Calculated properties

Task: estimate the r2SCANh result for β-KSiH3.
Answer: mass of H2 liberated in step 1 per unit mass of starting material 2.87 %

Task: estimate the r2SCAN+U result for Ba2BiCoO5 [I4/mmm].
Answer: E_form -2.05 eV per atom

Q: What does PBEsol+DMFT at 600 K with no 4f levels on trivalent Ce, paramagnetic give for Ce2MnN3 [Immm] (double counting: following, bands: pbesol, kelvin: 600)?
A: The PM-state E_gap (DMFT) is 0.0 eV, the DMFT local moment m_loc on long timescales is 3.62 Bohr magnetons and the DMFT instantaneous local magnetic moment is 3.78 Bohr magnetons.

Q: What does r2SCAN meta-GGA give for gamma-Nb4N3?
A: The E_form is -1.14 eV per atom.